{"formula": "reaction RuCp2* → Ru(Cp)* + (Cp)* on Ru(10-15) precovered with 8.9 NH per nm²", "case": "lateral cell area: 1.69 nm²", "xc": "RPBE//rev-vdW-DF2", "apparent activation barrier, referenced to the gas-phase reactant [eV]": 3.95}